crystal; case; theory; remark; ionisation energy [eV]
antimony(III) telluride (Sb2Te3); ultrathin sheet; revPBE; -; 4.95
Bi3SbTe6; ultrathin sheet, +1.2% uniaxial strain along a shortest lattice vector; revPBE+D3(BJ); -; 5.08
ordered PbTe0.5Se0.5; ultrathin sheet; HSE06@PBE; doubtful; 4.61
ordered W0.5Mo0.5Se2; ultrathin sheet, -1.6% biaxial strain in its plane; optB86b-vdW; -; 5.34
Mo3Se5S; sheet; HSE03; doubtful; 5.82
ordered Sn0.75Ge0.25Te; ultrathin sheet; r2SCAN+rVV10; doubtful; 4.29
Pb3ZrS8; ultrathin sheet; HSE06; -; 7.21
VSeTe; sheet, -0.5% biaxial strain in its plane; AM05; -; 5.13
W3S4Se2; ultrathin sheet, +1.2% biaxial strain in its plane; r²SCAN; doubtful; 5.38
InSbTe3; ultrathin sheet; PBEsol; doubtful; 4.82
MoTe2; sheet; PW91; -; 4.95
BiI3; sheet; HSE06+D3(BJ); -; 7.22
GeSb2Se2Te2; sheet, +1.5% biaxial strain in its plane; RPBE; doubtful; 5.71
germanium monosulfide (GeS); ultrathin sheet, +1.2% biaxial strain in its plane; LDA; -; 5.53
GaCrS2Cl2; ultrathin sheet, on the lattice of CrGaS2Br2; RPBE; -; 6.56
ordered MoS1.5Se0.5; ultrathin sheet; PBEsol; doubtful; 5.59